## grain boundary diffusion of Ag along the Σ5 (310)[001] symmetric tilt grain boundary in fcc Au
RPBE results
remark: the same calculation in r2SCAN missed its lab check
energy of substitutional Ag above the most favourable Ag configuration there: 0.00 eV
energy of substitutional Ag paired with an Au-site vacancy, relative to the lowest-energy Ag state there: 0.07 eV
energy difference between the Ag interstitial or interstitialcy and the most stable state of Ag there: 0.61 eV